First-principles data

| crystal | system | method | remark | result |
|---|---|---|---|---|
| gaseous Zn(SiMe3) | name: (trimethylsilyl)zinc | ωB97X-D3(BJ) | - | Zn–Si distance 2.522 angstrom |
| dehydrated surface of amorphous SiO₂ bearing strained, exposed Si centers and 1.4 free OH groups per square nanometer | reaction MoO2Cl2 → MoO2Cl2* (in which the surface's O-Si bond parts) at a full inhibitor layer of butanethiol (bound by BuSH → C4H9S* + H*; 0.7 per nm²), 1.45 nm² cell, gas at 10 Pa | transition-state theory on rev-vdW-DF2//r²SCAN+rVV10 | not checked against measurements; an unconfirmed saddle; one patch of a glass that a learned potential made; the slab has a lower form; with estimated vibrations | Arrhenius activation energy at 400 °C, relative to the adsorbed state 0.11 eV; lg(k/s⁻¹) for the reaction starting from the adsorbed state, 400 °C 11.0; log10 of the reverse rate constant in s⁻¹ at 400 °C 6.3; log10(r_fwd / s⁻¹) per site at 400 °C, reverse reaction neglected 1.6 |
| CH₂NH₂ adsorbed on Al-terminated theta-CuAl₂(001) | - | RPBE//rev-vdW-DF2 | the same calculation in rev-vdW-DF2 missed its lab check | energy of formation from CH₄(g), NH₃(g) and H₂(g) 0.92 eV |
| amorphous indium gallium zinc oxide with an atomic ratio of In:Ga:Zn = 3:2:1 | O vacancy (charge +1; the missing O was bonded to 1 In, 2 Ga and 1 Zn; nearest metals In at 2.0 Å, Ga at 2.0 Å, Zn at 2.5 Å, Ga at 2.5 Å and Ga at 3.5 Å) | DFT (r2SCAN) | not checked against measurements; a learned potential made the glass; this form is never the stable one in HSE06 | overall ESR hyperfine broadening from In, Ga and H nuclei (standard deviation σ) 173.9 mT; standard deviation σ of the entire In, Ga and H hyperfine pattern in ESR after removing the nucleus with the largest contribution 26.5 mT; normalized participation ratio of the spin density (~170-atom cell) 0.049 |